Simulation summary

formula  symmetry  method  remark  ΔH_mix relative to Cs2CaZnBr6 (Fm-3m) and Rb2CaZnBr6 (Fm-3m) [meV/atom]
ZnCaRbCsBr6  F-43m  GGA-PBE  doubtful: the cell and its end members may not have kept one structure  0.373